First-principles data

Within r2SCAN+D3(BJ), Zn3Sr3SiGe2 [#155] (remark: doubtful: it includes the strain energy of another functional's geometry) is found to have an energy of mixing from SrZnSi and SrZnGe in the P-6m2 structure of -0.344 meV/atom.